tetragonal AgLi<sub>2</sub>Zn [P4/mmm, no. 123], at 6 GPa
functional: vdW-DF2
remark: doubtful: it relaxed to a cell whose proportions differ from the given one's by over 8%
lowest optical phonon frequency at Γ (imaginary shown as negative): 102.2 1/cm